DFT results

- Y2GeI2 in R-3m: r²SCAN+rVV10 calculated density 5.16 g cm⁻³, decomposition energy (negative if stable) -57 meV per atom, E_coh per atom 4.58 eV per atom
- Mg2In2S5 in P-3m1, no. 164: r2SCAN electron band mass 0.24 m0
- La2O2(C4O4) in C2/m, no. 12: r²SCAN+rVV10 ΔH_f -1.9 eV per atom
- NaB5C in P4mm, no. 99: r2SCAN calculated density 2.21 g cm⁻³, decomposition energy (negative if stable) 10 meV per atom, E_coh per atom 5.85 eV per atom